{"compound": "orthorhombic RaMnF4", "space_group": "Cmc21, no. 36", "method": "r2SCAN+U shifted to the HSE06 gap", "n_∞": 1.54, "optical dielectric constant": 2.38, "n at 589 nm": 1.55, "Δn (long-wavelength limit)": 0.014, "refractive-index anisotropy at 589 nm": 0.015, "V_d": 78}
{"compound": "C24H18Cl4Mn2N12", "space_group": "P-1", "method": "r2SCAN+rVV10 shifted to the HSE06 gap", "n_∞": 1.80, "optical dielectric constant": 3.24, "n at 589 nm": 1.87, "Δn (long-wavelength limit)": 0.223, "refractive-index anisotropy at 589 nm": 0.245, "lowest photon energy with direct absorption coefficient α_dir ≥ 1 μm⁻¹ [eV]": 2.49}
{"compound": "monoclinic YCuMgTe3", "space_group": "P21/m, no. 11", "method": "r2SCAN+rVV10 shifted to the HSE06 gap", "n_∞": 3.08, "optical dielectric constant": 9.49, "n at 589 nm": 3.52, "Δn (long-wavelength limit)": 0.274, "refractive-index anisotropy at 589 nm": 0.131, "lowest photon energy with direct absorption coefficient α_dir ≥ 1 μm⁻¹ [eV]": 1.13}
{"compound": "monoclinic CuCrZrS4", "space_group": "P2, no. 3", "method": "r2SCAN shifted to the HSE06 gap", "n_∞": 3.20, "optical dielectric constant": 10.2, "n at 589 nm": 4.04, "Δn (long-wavelength limit)": 0.203, "refractive-index anisotropy at 589 nm": 0.314, "lowest photon energy with direct absorption coefficient α_dir ≥ 1 μm⁻¹ [eV]": 1.66}
{"compound": "trigonal VW2Se2S4", "space_group": "P3m1, no. 156", "method": "r2SCAN+rVV10 shifted to the HSE06 gap", "n_∞": 3.42, "optical dielectric constant": 11.7, "n at 589 nm": 3.76, "Δn (long-wavelength limit)": 0.826, "refractive-index anisotropy at 589 nm": 0.926, "lowest photon energy with direct absorption coefficient α_dir ≥ 1 μm⁻¹ [eV]": 1.39}
{"compound": "monoclinic Cs3SbBr2F6", "space_group": "C2/m, no. 12", "method": "r2SCAN shifted to the HSE06 gap", "n_∞": 1.47, "optical dielectric constant": 2.15, "n at 589 nm": 1.48, "Δn (long-wavelength limit)": 0.021, "refractive-index anisotropy at 589 nm": 0.023, "V_d": 45}
{"compound": "monoclinic Sr2UNpS6", "space_group": "P21/c, no. 14", "method": "r2SCAN+rVV10 shifted to the HSE06 gap", "n_∞": 2.43, "optical dielectric constant": 5.89, "n at 589 nm": 2.92, "Δn (long-wavelength limit)": 0.061, "refractive-index anisotropy at 589 nm": 0.217, "lowest photon energy with direct absorption coefficient α_dir ≥ 1 μm⁻¹ [eV]": 2.12}
{"compound": "wolframite indium tantalate", "method": "r2SCAN shifted to the HSE06 gap", "n_∞": 2.06, "optical dielectric constant": 4.23, "n at 589 nm": 2.10, "Δn (long-wavelength limit)": 0.063, "refractive-index anisotropy at 589 nm": 0.068, "V_d": 36}
{"compound": "orthorhombic ordered Mg0.5Zn0.5Te", "space_group": "Pna21, no. 33", "method": "r2SCAN+rVV10 shifted to the HSE06 gap", "n_∞": 2.49, "optical dielectric constant": 6.18, "n at 589 nm": 2.68, "Δn (long-wavelength limit)": 0.021, "refractive-index anisotropy at 589 nm": 0.026, "V_d": 9.8}
{"compound": "Cs2UAs2O9", "space_group": "Pmmn", "method": "r2SCAN shifted to the HSE06 gap", "n_∞": 1.67, "optical dielectric constant": 2.79, "n at 589 nm": 1.69, "Δn (long-wavelength limit)": 0.074, "refractive-index anisotropy at 589 nm": 0.072, "V_d": 49}
{"compound": "trigonal ordered Na0.5Li0.5TaS2", "space_group": "P-3m1, no. 164", "method": "r2SCAN shifted to the HSE06 gap", "n_∞": 3.18, "optical dielectric constant": 10.1, "n at 589 nm": 4.56, "Δn (long-wavelength limit)": 0.719, "refractive-index anisotropy at 589 nm": 2.252, "lowest photon energy with direct absorption coefficient α_dir ≥ 1 μm⁻¹ [eV]": 2.05}
{"compound": "triclinic C12H17ClN2OS", "space_group": "P-1, no. 2", "method": "r2SCAN+rVV10 shifted to the HSE06 gap", "n_∞": 1.75, "optical dielectric constant": 3.07, "n at 589 nm": 1.79, "Δn (long-wavelength limit)": 0.199, "refractive-index anisotropy at 589 nm": 0.227, "V_d": 27}
{"compound": "rhombohedral iron(II) sulfite", "space_group": "R-3, no. 148", "method": "r2SCAN+U shifted to the HSE06 gap", "n_∞": 1.84, "optical dielectric constant": 3.39, "n at 589 nm": 1.87, "Δn (long-wavelength limit)": 0.002, "refractive-index anisotropy at 589 nm": 0.001, "V_d": 36}
{"compound": "orthorhombic C3H7N2NaO5", "space_group": "P212121, no. 19", "method": "r2SCAN+rVV10 shifted to the HSE06 gap", "n_∞": 1.58, "optical dielectric constant": 2.49, "n at 589 nm": 1.59, "Δn (long-wavelength limit)": 0.078, "refractive-index anisotropy at 589 nm": 0.084, "V_d": 53}
{"compound": "BiCuSCl2", "space_group": "Cmcm", "method": "r2SCAN shifted to the HSE06 gap+SOC", "n_∞": 2.80, "optical dielectric constant": 7.86, "n at 589 nm": 3.33, "Δn (long-wavelength limit)": 0.254, "refractive-index anisotropy at 589 nm": 0.788, "lowest photon energy with direct absorption coefficient α_dir ≥ 1 μm⁻¹ [eV]": 1.49}
{"compound": "orthorhombic RbNiPaS3", "space_group": "Cmcm, no. 63", "method": "r2SCAN shifted to the HSE06 gap", "n_∞": 2.78, "optical dielectric constant": 7.73, "n at 589 nm": 3.47, "Δn (long-wavelength limit)": 0.801, "refractive-index anisotropy at 589 nm": 1.456, "lowest photon energy with direct absorption coefficient α_dir ≥ 1 μm⁻¹ [eV]": 1.58}